First-principles data

a C dangling bond (backed by three C, a C on a Si site of the top layer) with Al in place of the C near the interface of SiO2 on the polar faces of 4H-SiC (model 4), 1.1 Å into the 4H-SiC from interface 1, the Si face, (0001), of 4H-SiC against SiO2
functional: HISS
remark: one site in one model; shallow levels aren't counted
q (stable for all E_F in the 4H-SiC gap): 0.00 e